r2SCAN+rVV10 run on chalcopyrite AgInS2 (I-42d) finished: relative energy of the α-NaFeO2-type form = 5 meV per atom